Calculated properties

SiO2 (silica) (Ima2) (under biaxial strain of +1.5% in the (001) plane) was studied in DFT-PBEsol (remark: doubtful), where its hole mass (harmonic mean over directions) equals 4.082 m_e.

GaIn2AsSb2 (P3m1) was studied in r²SCAN+D4 (remark: doubtful), where its shear modulus (Hill average) equals 25.22 GPa, its Young's modulus (Hill average) equals 65.10 GPa, its elastic constant C11 equals 87.13 GPa, its elastic constant C12 equals 38.76 GPa, its elastic constant C13 equals 28.22 GPa and its elastic constant C33 equals 102.5 GPa.

A two-dimensional (2D) nanosheet of SnGeSb4Te8 was studied in HSE06@PBE (remark: doubtful), where its ionization energy equals 5.19 eV.

ordered In0.75Al0.25P (Cm) was studied in DFT-r2SCAN, where its electron effective mass equals 0.12 electron masses.

Within DFT-PBE, cubic rubidium hexabromostannate is found to have a Poisson's ratio (Hill average) of 0.279, a longitudinal speed of sound in a polycrystal of 2.077 km/s, a transverse speed of sound in a polycrystal of 1.150 km/s and an elastic Debye temperature of 114.2 K.

AlB3N4 (Imm2) was studied in r²SCAN+D3(BJ) (remark: doubtful), where its hole mass (harmonic mean over directions) equals 1.062 m_e.

Within DFT-PBE, Ni6Pd (R-3) (under +1.5% shear between [1-100] and [0001]) is found to have a mean distance to the nearest neighbour of 2.480 Å, a shortest distance from Pd to its first shell of neighbours of 2.557 Å and a longest distance from Pd to its first shell of neighbours of 2.581 Å.

Within DFT-PBEsol, Si2GeO6 (C2) (under biaxial strain of -2% in the (001) plane) is found to have a calculated smallest direct gap of 4.686 eV.